TbTi2Ga4 (I4/mmm): theory against experiment

Lattice constant a. Calculations give 6.674 Å with PBEsol. In the lab it is 6.704 Å (YbMo2Al4 type).

Lattice constant c. Calculations give 5.378 Å with PBEsol. In the lab it is 5.478 Å (YbMo2Al4 type).